Calculated properties

Within ωB97M-V//r2SCAN+rVV10, MoF₆(ads) on a-InGaZnO₄, OH site density 6.9 /nm² (intact molecule, surface coverage 0.86 nm^-2) (remark: not checked against measurements; one small patch, and a learned potential made the glass; the surface is metastable, as it has a lower form; at best metastable, as a reacted form is lower in r2SCAN+rVV10; a bond of the surface opens) is found to have an adsorption energy E_ads (negative = exothermic) of -2.29 eV.
The reaction O-Hf(NEt2)3* + NH3 → O-Hf(NH2)(NEt2)2* + HNEt2 (co-reactant's ligand exchange; following O-H* + Hf(NEt2)4 → O-Hf(NEt2)3* + HNEt2; the grafted Hf is bonded to one O and one OH of the surface) on α-cristobalite SiO₂(101) with 4.9 Q3 silanols (single Si-OH) per nm² (lateral cell area of 1.63 nm²) was studied in r2SCAN+rVV10 (remark: this method missed its lab check on barriers; a higher saddle may lie on the way; a lower path may exist), where its activation energy from the adsorbed state equals 1.15 eV, its energy of the transition state above the separated reactants equals 0.42 eV and its ΔE‡_rev (adsorbed products) equals 0.54 eV.